formula; system; theory; remark; cation–anion polar displacement along the film normal in cation plane 1 [Å]; cation–anion polar displacement along the film normal in cation plane 2 [Å]; cation–anion polar displacement along the film normal in cation plane 3 [Å]; cation–anion polar displacement along the film normal in cation plane 4 [Å]; cation–anion polar displacement along the film normal in cation plane 5 [Å]; cation–anion polar displacement along the film normal in cation plane 6 [Å]
short-circuited SrVO₃/PbTiO₃/SrVO₃ (001) capacitor with a tetragonal P4mm film and VO₂-terminated electrodes; 17 cation planes thick, ending in PbO, cubic perovskite SrVO3 strained to fit the film, abrupt single-domain model, planes counted from the interface that the polarization points away from; r2SCAN+rVV10; not checked against measurements; 0.34; 0.28; 0.34; 0.27; 0.35; 0.27
tetragonal (P4mm) PbTiO₃(001) sandwiched between short-circuited V(001) electrodes; 16 cation planes thick, ending in TiO2 below and PbO above, bcc V strained to fit the film, abrupt single-domain model, polarized away from the top interface, planes counted from the interface that the polarization points away from; r2SCAN+rVV10; "not checked against measurements; the electrode is strained by up to 7.9%"; 0.46; 0.34; 0.48; 0.34; 0.46; 0.33
zero-bias junction of w-Al₀.₆₇Sc₀.₃₃N(0001) with Al-terminated RuAl(001) on both sides; 8 cation planes thick, ordered alloy with zigzag chains of the rarer cation, CsCl-type RuAl strained to fit the film, abrupt single-domain model, planes counted from the interface that the polarization points away from; r2SCAN+rVV10; "not checked against measurements; the electrode is strained by up to 5.5%"; 0.52; 0.51; 0.50; 0.51; 0.51; 0.50
(0001)-oriented wurtzite Al₀.₆₇Sc₀.₃₃N between shorted (111)-oriented aluminum electrodes; 12 cation planes thick, ordered alloy with zigzag chains of the rarer cation, fcc Al strained to fit the film, abrupt single-domain model, planes counted from the interface that the polarization points away from; r2SCAN+rVV10; "not checked against measurements; an electrode reconstructed"; 0.49; 0.51; 0.51; 0.51; 0.51; 0.51
wurtzite-phase Al₀.₆₇Sc₀.₃₃N(0001) capacitor with MoO₂-terminated SrMoO₃(001) top and bottom electrodes shorted together; 8 cation planes thick, ordered alloy with zigzag chains of the rarer cation, cubic perovskite SrMoO3 strained to fit the film, single domain, polarity named as it started, planes counted from the interface that the polarization points away from; r2SCAN+rVV10; "not checked against measurements; the film didn't stay uniform, so its phase and any polarization are only the starting ones; an electrode reconstructed; an interface reacted"; 0.63; 0.46; 0.45; 0.44; 0.45; 0.45
a shorted capacitor of wurtzite Zn0.67Mg0.33O (0001) between Ir(111) electrodes; 8 cation planes thick, ordered alloy with zigzag chains of the rarer cation, fcc Ir strained to fit the film, abrupt single-domain model, planes counted from the interface that the polarization points away from; r2SCAN+rVV10; not checked against measurements; 0.58; 0.62; 0.62; 0.63; 0.62; 0.62
wurtzite AlN(0001) slab between two NbN(110) contacts held at equal potential; 8 cation planes thick, rock-salt NbN strained to fit the film, abrupt single-domain model, planes counted from the interface that the polarization points away from; r2SCAN+rVV10; not checked against measurements; 0.58; 0.57; 0.57; 0.57; 0.58; 0.58
ferroelectric o-phase (Pca21) Hf₀.₅Zr₀.₅O₂ (001) layer between two grounded W (110) contacts; 8 cation planes thick, ordered alloy, bcc W strained to fit the film, abrupt single-domain model, polarization counted from cubic fluorite, with 1/2 O added and 1/2 H added for each outermost cation at its top interface, polarized away from the top interface, planes counted from the interface that the polarization points away from; r2SCAN+rVV10; not checked against measurements; 0.31; 0.30; 0.31; 0.31; 0.31; 0.31
a shorted capacitor of tetragonal (P4mm) PbZr0.5Ti0.5O3 (001) between SrO-ended SrMoO3(001) electrodes; 17 cation planes thick, ending in (Zr,Ti)O2, ordered alloy, cubic perovskite SrMoO3 strained to fit the film, abrupt single-domain model, planes counted from the interface that the polarization points away from; r2SCAN+rVV10; not checked against measurements; 0.33; 0.38; 0.29; 0.38; 0.29; 0.38
a shorted capacitor of tetragonal (P4mm) BaTiO3 (001) between Co-ended CoAl(001) electrodes; 16 cation planes thick, ending in TiO2 below and BaO above, CsCl-type CoAl strained to fit the film, abrupt single-domain model, polarized away from the top interface, planes counted from the interface that the polarization points away from; r2SCAN+rVV10; not checked against measurements; 0.26; 0.07; 0.12; 0.11; 0.10; 0.11
tetragonal (P4mm) KNbO₃(001) sandwiched between short-circuited Pd(001) electrodes; 16 cation planes thick, ending in NbO2 below and KO above, fcc Pd strained to fit the film, abrupt single-domain model, polarized toward the top interface, reached by spontaneous reversal from the opposite polarity, planes counted from the interface that the polarization points away from; r2SCAN+rVV10; not checked against measurements; 0.09; 0.13; 0.17; 0.12; 0.17; 0.12
tetragonal (P4mm) BaTiO₃(001) sandwiched between short-circuited Ir(001) electrodes; 17 cation planes thick, ending in BaO, fcc Ir strained to fit the film, abrupt single-domain model, planes counted from the interface that the polarization points away from; r2SCAN+rVV10; not checked against measurements; 0.52; 0.17; 0.18; 0.18; 0.17; 0.18
zero-bias junction of w-AlN(0001) with Ti-terminated TiN(111) on both sides; 12 cation planes thick, rock-salt TiN strained to fit the film, abrupt single-domain model, planes counted from the interface that the polarization points away from; r2SCAN+rVV10; not checked against measurements; 0.58; 0.59; 0.59; 0.59; 0.59; 0.59
a shorted capacitor of tetragonal (P4mm) PbTiO3 (001) between RuO2-ended SrRuO3(001) electrodes; 17 cation planes thick, ending in PbO, cubic perovskite SrRuO3 strained to fit the film, abrupt single-domain model, with Ba in place of all the outermost cations at its top interface, polarized away from the top interface, planes counted from the interface that the polarization points away from; r2SCAN+rVV10; not checked against measurements; 0.24; 0.25; 0.24; 0.22; 0.26; 0.22
tetragonal (P4mm) PbTiO₃(001) sandwiched between short-circuited Pt(001) electrodes; 17 cation planes thick, ending in PbO, fcc Pt strained to fit the film, abrupt single-domain model, with Ca in place of all the outermost cations at its top interface, polarized toward the top interface, planes counted from the interface that the polarization points away from; r2SCAN+rVV10; not checked against measurements; 0.35; 0.18; 0.26; 0.21; 0.25; 0.21
zero-bias junction of w-Ga₀.₆₇Sc₀.₃₃N(0001) with Ti-terminated TiN(111) on both sides; 8 cation planes thick, ordered alloy with zigzag chains of the rarer cation, rock-salt TiN strained to fit the film, single domain, planes counted from the interface that the polarization points away from; r2SCAN+rVV10; "not checked against measurements; an interface reacted"; 1.19; 0.57; 0.55; 0.57; 0.59; 0.59
a shorted capacitor of wurtzite AlN (0001) between Hf(0001) electrodes; 8 cation planes thick, hcp Hf strained to fit the film, single domain, planes counted from the interface that the polarization points away from; r2SCAN+rVV10; "not checked against measurements; an interface reacted"; 3.55; 0.58; 0.60; 0.59; 0.59; 0.59
ferroelectric o-phase (Pca21) Hf₀.₅Zr₀.₅O₂ (111) layer between two grounded Ru (0001) contacts; 6 cation planes thick, ordered alloy, hcp Ru strained to fit the film, abrupt single-domain model, polarization counted from cubic fluorite, polarized from bottom to top, with one added H atom just under cation plane 3 from the bottom (by its place in the cubic fluorite), one per 45 Å², neutral cell, planes counted from the interface that the polarization points away from; r2SCAN+rVV10; not checked against measurements; 0.09; 0.12; 0.23; 0.22; 0.22; 0.28
(0001)-oriented wurtzite Al₀.₆₇Sc₀.₃₃N between shorted (111)-oriented platinum electrodes; 6 cation planes thick, ordered alloy with zigzag chains of the rarer cation, fcc Pt strained to fit the film, abrupt single-domain model, planes counted from the interface that the polarization points away from; r2SCAN+rVV10; not checked against measurements; 0.45; 0.52; 0.52; 0.51; 0.51; 0.57
tetragonal (P4mm) KNbO₃(001) sandwiched between short-circuited V(001) electrodes; 17 cation planes thick, ending in NbO2, bcc V strained to fit the film, abrupt single-domain model, planes counted from the interface that the polarization points away from; r2SCAN+rVV10; "not checked against measurements; the electrode is strained by up to 5.8%"; 0.11; 0.12; 0.12; 0.08; 0.12; 0.07
zero-bias junction of w-Al₀.₆₇Sc₀.₃₃N(0001) with Ti-terminated TiN(111) on both sides; 8 cation planes thick, ordered alloy with zigzag chains of the rarer cation, at +1% biaxial strain, rock-salt TiN strained to fit the film, abrupt single-domain model, planes counted from the interface that the polarization points away from; r2SCAN+rVV10; not checked against measurements; 0.61; 0.50; 0.50; 0.51; 0.51; 0.51
a shorted capacitor of tetragonal (P4mm) BaTiO3 (001) between Pt(001) electrodes; 21 cation planes thick, ending in TiO2, fcc Pt strained to fit the film, abrupt single-domain model, planes counted from the interface that the polarization points away from; r2SCAN+rVV10; not checked against measurements; 0.03; 0.10; 0.11; 0.10; 0.12; 0.10
(0001)-oriented wurtzite Al₀.₆₇Sc₀.₃₃N between shorted (110)-oriented tungsten electrodes; 6 cation planes thick, ordered alloy with zigzag chains of the rarer cation, bcc W strained to fit the film, abrupt single-domain model, planes counted from the interface that the polarization points away from; r2SCAN+rVV10; not checked against measurements; 0.55; 0.53; 0.53; 0.53; 0.52; 0.56
zero-bias junction of w-Al₀.₆₇Sc₀.₃₃N(0001) with Ta-terminated TaN(111) on both sides; 8 cation planes thick, ordered alloy with zigzag chains of the rarer cation, rock-salt TaN strained to fit the film, abrupt single-domain model, planes counted from the interface that the polarization points away from; r2SCAN+rVV10; "not checked against measurements; the electrode is strained by up to 5.4%"; 0.46; 0.48; 0.47; 0.47; 0.48; 0.48
short-circuited Rh(111)/Hf₀.₅Zr₀.₅O₂(111)/Rh(111) capacitor with the film in the ferroelectric Pca2_1 phase; 6 cation planes thick, ordered alloy, fcc Rh strained to fit the film, abrupt single-domain model, polarization counted from cubic fluorite, polarized from bottom to top, with one O vacancy just above cation plane 5 from the bottom (by its place in the cubic fluorite), on a site that is fourfold in the bulk, one per 45 Å², neutral cell, planes counted from the interface that the polarization points away from; r2SCAN+rVV10; not checked against measurements; 0.10; 0.14; 0.14; 0.15; 0.14; 0.48
(0001)-oriented wurtzite AlN between shorted (110)-oriented palladium electrodes; 8 cation planes thick, fcc Pd strained to fit the film, abrupt single-domain model, planes counted from the interface that the polarization points away from; r2SCAN+rVV10; not checked against measurements; 0.51; 0.57; 0.57; 0.57; 0.57; 0.58
(0001)-oriented wurtzite AlN between shorted (111)-oriented aluminum electrodes; 8 cation planes thick, fcc Al strained to fit the film, abrupt single-domain model, polarized from bottom to top, with one N moved from the film's outermost layer into the electrode at the top interface, one per 58 Å², neutral cell, planes counted from the interface that the polarization points away from; r2SCAN+rVV10; "not checked against measurements; an electrode reconstructed"; 0.58; 0.59; 0.59; 0.59; 0.59; 0.59
NiAl(001)/KNbO₃(001)/NiAl(001) capacitor (P4mm film, Ni-terminated electrodes) under short-circuit boundary conditions; 17 cation planes thick, ending in KO, CsCl-type NiAl strained to fit the film, abrupt single-domain model, planes counted from the interface that the polarization points away from; r2SCAN+rVV10; not checked against measurements; 0.34; 0.05; 0.09; 0.10; 0.06; 0.10
a shorted capacitor of wurtzite Al0.75Y0.25N (0001) between Si-ended NiSi2(111) electrodes; 8 cation planes thick, ordered alloy with zigzag chains of the rarer cation, fluorite-type NiSi2 strained to fit the film, abrupt single-domain model, planes counted from the interface that the polarization points away from; r2SCAN+rVV10; not checked against measurements; 0.52; 0.57; 0.56; 0.56; 0.55; 0.57
short-circuited SrRuO₃/BaTiO₃/SrRuO₃ (001) capacitor with a tetragonal P4mm film and RuO₂-terminated electrodes; 17 cation planes thick, ending in BaO, at -2% biaxial strain, cubic perovskite SrRuO3 strained to fit the film, abrupt single-domain model, planes counted from the interface that the polarization points away from; r2SCAN+rVV10; not checked against measurements; 0.10; 0.14; 0.13; 0.15; 0.13; 0.15
shorted capacitor of wurtzite Al0.67Sc0.33N (0001) on Pt(111) and under Al(111); 8 cation planes thick, ordered alloy with zigzag chains of the rarer cation, fcc Pt and fcc Al strained to fit the film, abrupt single-domain model, polarized toward the top interface, planes counted from the interface that the polarization points away from; r2SCAN+rVV10; not checked against measurements; 0.41; 0.48; 0.48; 0.48; 0.48; 0.48
zero-bias junction of w-AlN(0001) with V-terminated VN(111) on both sides; 8 cation planes thick, rock-salt VN strained to fit the film, abrupt single-domain model, planes counted from the interface that the polarization points away from; r2SCAN+rVV10; "not checked against measurements; the electrode is strained by up to 5.6%; an electrode reconstructed"; 0.63; 0.61; 0.61; 0.60; 0.61; 0.61